[DFT (r2SCAN)] orthorhombic MnAuSi2 in No. 51: theoretical density = 6.99 g/cc, signed distance to the hull of all other phases (positive above) = 82 meV per atom, E_coh per atom = 4.12 eV per atom, electronic density of states at the Fermi level N(E_F) = 0.24 per eV per atom
[r²SCAN+rVV10] triclinic SnMoO3 in No. 2: theoretical density = 5.73 g/cc, signed distance to the hull of all other phases (positive above) = 71 meV per atom, E_coh per atom = 5.41 eV per atom
[DFT (r2SCAN)] orthorhombic Ba2Nb2O5 in No. 63: theoretical density = 6.61 g/cc, signed distance to the hull of all other phases (positive above) = 32 meV per atom, E_coh per atom = 6.34 eV per atom, electronic density of states at the Fermi level N(E_F) = 0.26 per eV per atom
[DFT (r2SCAN)] rhombohedral SrC2 in No. 166: theoretical density = 3.72 g/cc, signed distance to the hull of all other phases (positive above) = 151 meV per atom, E_coh per atom = 5.67 eV per atom; vs experiment: SrC2 (I4/mmm): density 3.19 g/cm³ (pycnometry)
[r²SCAN+rVV10] trigonal Y2NbS5 in No. 147: theoretical density = 3.84 g/cc, signed distance to the hull of all other phases (positive above) = 73 meV per atom, E_coh per atom = 5.76 eV per atom, electronic density of states at the Fermi level N(E_F) = 0.41 per eV per atom
[r²SCAN+U] orthorhombic SrCuMn2O5 in No. 60: theoretical density = 5.54 g/cc, signed distance to the hull of all other phases (positive above) = 54 meV per atom
[r²SCAN+rVV10] monoclinic Ni2Cr2Se5 in No. 15: theoretical density = 6.31 g/cc, signed distance to the hull of all other phases (positive above) = 43 meV per atom, E_coh per atom = 4.00 eV per atom
[r²SCAN+rVV10] monoclinic Sn2RuSe6 in No. 11: theoretical density = 6.20 g/cc, signed distance to the hull of all other phases (positive above) = 59 meV per atom, E_coh per atom = 3.73 eV per atom
[DFT (r2SCAN)] monoclinic Ta7C in No. 12: theoretical density = 16.08 g/cc, signed distance to the hull of all other phases (positive above) = 50 meV per atom, E_coh per atom = 8.13 eV per atom, electronic density of states at the Fermi level N(E_F) = 0.89 per eV per atom
[DFT (r2SCAN)] orthorhombic LaCoHf2N4 in No. 71: theoretical density = 10.42 g/cc, signed distance to the hull of all other phases (positive above) = -22 meV per atom, E_coh per atom = 6.64 eV per atom, electronic density of states at the Fermi level N(E_F) = 0.02 per eV per atom
[DFT (r2SCAN)] MgZn2-type CeOs2: theoretical density = 15.81 g/cc, signed distance to the hull of all other phases (positive above) = -109 meV per atom, E_coh per atom = 6.98 eV per atom, electronic density of states at the Fermi level N(E_F) = 1.03 per eV per atom
[DFT (r2SCAN)] hexagonal Mn3AlC2 in No. 194: theoretical density = 5.69 g/cc, signed distance to the hull of all other phases (positive above) = 50 meV per atom, E_coh per atom = 4.86 eV per atom, electronic density of states at the Fermi level N(E_F) = 0.18 per eV per atom
[DFT (r2SCAN)] rhombohedral Ta4Nb2Mn7H3 in No. 155: theoretical density = 10.34 g/cc, signed distance to the hull of all other phases (positive above) = 50 meV per atom, E_coh per atom = 4.74 eV per atom, electronic density of states at the Fermi level N(E_F) = 0.58 per eV per atom
[r²SCAN+rVV10] MoMn3AlAs4 in Cm: theoretical density = 6.17 g/cc, signed distance to the hull of all other phases (positive above) = 141 meV per atom, E_coh per atom = 3.91 eV per atom, electronic density of states at the Fermi level N(E_F) = 0.35 per eV per atom
[r²SCAN+rVV10] orthorhombic Y2ZrGeTe6 in No. 43: theoretical density = 5.58 g/cc, signed distance to the hull of all other phases (positive above) = 57 meV per atom, E_coh per atom = 4.50 eV per atom
[DFT (r2SCAN)] trigonal Fe3CoIr2 in No. 164: theoretical density = 13.00 g/cc, signed distance to the hull of all other phases (positive above) = 36 meV per atom, E_coh per atom = 5.67 eV per atom, electronic density of states at the Fermi level N(E_F) = 0.82 per eV per atom